## CsNdS<sub>2</sub> [P6<sub>3</sub>/mmc], +3% isotropic strain within the (0001) plane
DFT-r2SCAN results
V/N: 32.5 Å^3/atom